Calculated properties

film of rhombohedral MoS2(0001) on tetragonal Si3Ge(112) [diamond structure (110)] | r²SCAN+rVV10 | work of separation W_sep: 0.29 J m-2 | shortest interatomic distance across the interface: 3.15 Å | interface dipole potential: 0.18 eV